Simulation summary

We ran r2SCAN on F at the interface of a Σ7 (0001) twist bicrystal of hcp Ru (solute coverage of 0.75 nm⁻²) (remark: this method missed its lab check) and found that its lowest segregation energy E_seg,min with respect to the most stable solute site in bulk Ru (negative if bound) is -1.61 eV.